Simulation summary

PBEsol predicts that a P-for-O substitution in BaW4O12 (Im-3m) (1 in every 24 substituted) has a substitution energy of 6.46 eV.

HSE06 gives a Zr-for-Pt substitution (10-fold site) in Pt3Ge2 (Cmcm) (1 in every 18 substituted) a substitution energy of -0.60 eV.

r²SCAN+rVV10 gives As substituting for Se (site 1 of 2) in Cu2HgSnSSe3 (Cm) (1 in 12) (remark: doubtful: it includes the strain energy of another functional's geometry) a substitution energy of 0.85 eV.

PET-OMat-S (machine-learned potential) gives an As-for-P substitution in SrMgPd5P2 (P4/mmm) (1 in every 8 substituted) a substitution energy of 0.37 eV.

HSE06 predicts that a Sb-for-Mo substitution in MoP2 (Cmc2_1) (1 in every 12 substituted) has a substitution energy of 5.70 eV.

HSE06 predicts that a Cd-for-In substitution in LaZnIn (P6_3mc) (1 in every 8 substituted) has a substitution energy of 0.85 eV.

LDA gives a Co-for-Cu substitution in stannite Cu2CdSnSe4 (I-42m) (1 in every 8 substituted) (remark: doubtful: it includes the strain energy of another functional's geometry) a substitution energy of 1.71 eV.

MS0 gives an Ir-for-In substitution in InSb (P3m1) (1 in every 18 substituted) (remark: doubtful: it includes the strain energy of another functional's geometry) a substitution energy of 1.56 eV.